First-principles data

Formula	Symmetry	Functional	Result
RbTaSCl4	C2	PBEsol	mean high-frequency relative permittivity 3.784; isotropically averaged refractive index n(λ → ∞) 1.945
Mg3MoO6 (magnesium molybdenum oxide)	R3	AM05	mean high-frequency relative permittivity 4.574; isotropically averaged refractive index n(λ → ∞) 2.139; double refraction (n_e − n_o) -0.024